Q: What does ωB97M-V/C-PCM//B3LYP-D4 with no outer waters give for the aqueous equilibrium [Ce(H2O)8]³⁺ + C6H4NO2⁻ ⇌ [Ce(C6H4NO2)(H2O)7]²⁺ + H2O (ligand, in any protonation state: picolinate) (remark: the same calculation in ωB97M-V/SMD missed its lab check)?
A: The common logarithm of the equilibrium binding constant at 25 °C is 17.7.

Task: estimate the r2SCAN-D4/SMD//B3LYP-D4 with 12 explicit outer waters result for the aqueous equilibrium [RuBr(H2O)5]²⁺ + Br⁻ ⇌ [RuBr2(H2O)4]⁺ + H2O (remark: the same calculation in ωB97M-V/SMD missed its lab check; the method's mean absolute error on like measurements is 2.9 log units).
Answer: common logarithm of the equilibrium binding constant at 25 °C 0.6